Simulation summary

The reaction O-SiHCl2* + H → O-SiCl2* + H2 (hydrogen abstraction by a radical; following O-H* + SiHCl3 → O-SiHCl2* + HCl; the grafted Si is bonded to one O of the surface) on α-cristobalite SiO2(101) with a single-silanol density of 4.9 nm⁻² (lateral cell size 1.63 nm²) was studied in HSE06-D3(BJ)//r2SCAN+rVV10 with a CCSD(T) cluster correction (remark: not checked against measurements), where its ΔE‡ relative to the adsorbed reactants equals 0.20 eV, its barrier height measured from the separated reactants equals 0.20 eV, its backward activation energy from the adsorbed product complex equals 0.72 eV and its effective activation barrier E_eff (maximum height of any state above any preceding state, desorption included) equals 0.20 eV.
Within HSE06-D3(BJ)//r2SCAN+rVV10 with a ωB97M-V cluster correction, the reaction GeH3* + H* → GeH2* + H2(g) (elimination from an adsorbed fragment; the group's H leaves with the other site's H, and its Ge atom bonds to that site) at the two atoms of one dimer (Si-GeH3 and Si-H) on otherwise H-covered Si(001)-2×1 (2.36 nm² cell) (remark: not checked against measurements; a lower path may exist; the saddle may be that of another motion) is found to have an energy barrier of 2.82 eV and a backward barrier from the adsorbed products of 1.45 eV.